formula  symmetry  theory  remark  ΔH_f [eV per atom]
HfCrTiN3  Imm2  PBE+rVV10L  doubtful: it includes the strain energy of another functional's geometry  -1.4
V2SO6  P4_2/mnm  PBE+U  -  -1.8
Sn4SSeTe2  C2/m  LDA  -  -0.4
PdNi6CuIn4  Pmm2  GGA-PBE  -  0.0
Bi6TeSe5  P3m1  GGA-PBEsol  doubtful: it includes the strain energy of another functional's geometry  -0.3
Tl5Sb4Bi  I-4m2  LDA  -  0.2
Re2SSe3  P3m1  GGA-PBEsol  doubtful: it includes the strain energy of another functional's geometry  -0.2
W4SSe7  Pm  PBE+D3(BJ)  -  -0.6
InSc3O6  Cm  SevenNet-l3i5 (machine-learned potential)  -  -3.0
MnCuTe2  P4/mmm  PET-OMat-S (machine-learned potential)  -  0.0
TaNbMo2  P2/m  GGA-PBE  -  -0.1
K2AgGaCl6  Fm-3m  SevenNet-0 (machine-learned potential)  -  -1.4
NbTi2Si2Ge  P2/m  GGA-PBEsol  -  -0.5
In3Al2As5  Imm2  MACE-MPA-0 (machine-learned potential)  -  -0.3
Cd2FeGaO5  Cc  PBE+U  -  -1.7
GeSb2Se4  I-4m2  BLYP  doubtful: it includes the strain energy of another functional's geometry  0.0
WVSi4  Cmmm  GGA-PBE  -  -0.4
Pt4GeSi  P-6m2  GGA-PBEsol  doubtful: it includes the strain energy of another functional's geometry  -0.3
RuTaTe4  P2/m  LDA  doubtful: it includes the strain energy of another functional's geometry  -0.1
InGa2Sb2As  Cm  r²SCAN  -  -0.3
GeSnO4  P312  LAK  doubtful: it includes the strain energy of another functional's geometry  -1.6
PbSnAs2  P-6m2  rSCAN  doubtful: it includes the strain energy of another functional's geometry  0.1
AuPb2Ga2  Aea2  GGA-PBE  -  -0.1
NaLuZr2O6  Fm-3m  GGA-PBE  -  -2.8
La2Pd3IrSi4  P4mm  AM05  doubtful: it includes the strain energy of another functional's geometry  -1.0
KEuPd5Cu5  Cmm2  GGA-PBEsol  -  -0.2
In2AlNAs2  P3m1  r²SCAN  doubtful: it includes the strain energy of another functional's geometry  -0.3
La2PbZrO6  R-3  GGA-PBEsol  doubtful: it includes the strain energy of another functional's geometry  -3.0
Sn3Ge5  P3m1  GGA-PBEsol  -  0.1
2H-copper(I) gallium oxide  P6_3/mmc  LDA  doubtful: it includes the strain energy of another functional's geometry  -1.6
Nb3V3GaGe  R3  GGA-PBEsol  -  -0.2
Eu2Pt5Pd2In16  Cmmm  PBE+U  -  -0.5